Compound	Space group	Functional	Result
C₁₆H₂₈O₂S₂Si₄	P-1, triclinic	r2SCAN+rVV10	shortest H–C bond length 1.08 Å; dNN(C–C) 1.38 Å; shortest Si–O bond length 1.64 Å; shortest C–S bond length 1.72 Å
Bi₈Cu₃La₄	P-4m2, tetragonal	r2SCAN+rVV10	shortest Cu–Bi bond length 2.67 Å; shortest La–Cu bond length 3.22 Å; dNN(Bi–Bi) 3.23 Å
Y4MgS2	Cmcm	r2SCAN+rVV10	shortest Y–S bond length 2.70 Å; shortest Y–Mg bond length 3.12 Å
AuLiP₂	Cc, monoclinic	DFT (r2SCAN)	dNN(P–P) 2.19 Å; shortest Au–P bond length 2.37 Å; shortest Li–P bond length 2.67 Å
Ti₂YSr₃O₉	P-3m1, trigonal	DFT (r2SCAN)	shortest Ti–O bond length 1.88 Å; shortest Y–O bond length 2.19 Å; shortest Sr–O bond length 2.69 Å
IrRu₃Zr₄	Pmmm, orthorhombic	DFT (r2SCAN)	shortest Zr–Ru bond length 2.81 Å; shortest Zr–Ir bond length 2.83 Å
GaY₈P₃Se₄	R-3m, rhombohedral	DFT (r2SCAN)	shortest Y–P bond length 2.80 Å; shortest Y–Ga bond length 2.82 Å; shortest Y–Se bond length 2.95 Å
ZrSm₂Cs₂S₆	C2/m, monoclinic	r2SCAN+rVV10	shortest Zr–S bond length 2.60 Å; shortest Sm–S bond length 2.79 Å; shortest Cs–S bond length 3.45 Å
SnRhEr	P-62m, hexagonal	DFT (r2SCAN)	shortest Rh–Sn bond length 2.73 Å; shortest Er–Rh bond length 2.96 Å
Mn2O(PO4)	Pnnm	r2SCAN+U	shortest P–O bond length 1.53 Å; shortest Mn–O bond length 1.85 Å
C₁₄H₁₀Cu₂N₆O	Pc, monoclinic	r2SCAN+rVV10	shortest N–H bond length 1.02 Å; shortest C–H bond length 1.08 Å; shortest C–N bond length 1.17 Å; shortest C–O bond length 1.23 Å; dNN(C–C) 1.38 Å; shortest Cu–C bond length 1.86 Å
RhLaSbO₆	P312, trigonal	DFT (r2SCAN)	shortest Sb–O bond length 1.99 Å; shortest Rh–O bond length 2.00 Å; shortest La–O bond length 2.45 Å
MnSb₄Se₇	Cm, monoclinic	r2SCAN+rVV10	shortest Mn–Se bond length 2.60 Å; shortest Sb–Se bond length 2.63 Å
Al₂Ca₃	P4₂/mnm, tetragonal	DFT (r2SCAN)	dNN(Al–Al) 2.77 Å; shortest Ca–Al bond length 3.20 Å
C₁₃H₉ClOS	P2₁, monoclinic	r2SCAN+rVV10	shortest C–H bond length 1.08 Å; shortest C–O bond length 1.24 Å; dNN(C–C) 1.35 Å; shortest C–S bond length 1.70 Å; shortest C–Cl bond length 1.74 Å
Zr₂NpK₃S₆	C2/m, monoclinic	DFT (r2SCAN)	shortest Zr–S bond length 2.61 Å; shortest Np–S bond length 2.78 Å; shortest K–S bond length 3.05 Å
WCrSr₂O₆	P2₁/c, monoclinic	r2SCAN+U	shortest W–O bond length 1.92 Å; shortest Cr–O bond length 1.95 Å; shortest Sr–O bond length 2.58 Å
Ga₂CuPt₄Fe	P4/mmm, tetragonal	DFT (r2SCAN)	shortest Fe–Pt bond length 2.65 Å; shortest Pt–Ga bond length 2.65 Å; shortest Pt–Cu bond length 2.66 Å
InSc₆P₂S₃	C2/m, monoclinic	DFT (r2SCAN)	shortest Sc–S bond length 2.55 Å; shortest Sc–P bond length 2.61 Å; shortest Sc–In bond length 2.80 Å
Al₄PdSr	Pmma, orthorhombic	DFT (r2SCAN)	shortest Pd–Al bond length 2.38 Å; shortest Sr–Pd bond length 3.12 Å
PtLaCa₂	Cmcm, orthorhombic	DFT (r2SCAN)	shortest La–Pt bond length 2.84 Å; shortest Ca–Pt bond length 3.06 Å
Sc3Rh5Pd2P2	I4/mmm	DFT (r2SCAN)	shortest Rh–P bond length 2.30 Å; shortest Pd–P bond length 2.33 Å; shortest Sc–Rh bond length 2.73 Å; shortest Sc–Pd bond length 2.76 Å
C16H12ClFO3S	P-1	r2SCAN+rVV10	shortest C–H bond length 1.08 Å; shortest C–F bond length 1.35 Å; shortest C–O bond length 1.36 Å; dNN(C–C) 1.37 Å; shortest O–S bond length 1.44 Å; shortest C–Cl bond length 1.74 Å
C₂₀H₁₆N₄O₁₆Yb₂	P-1, triclinic	r2SCAN+rVV10	shortest H–O bond length 0.99 Å; shortest N–H bond length 1.02 Å; shortest H–C bond length 1.08 Å; shortest C–O bond length 1.24 Å; shortest N–C bond length 1.32 Å; dNN(C–C) 1.39 Å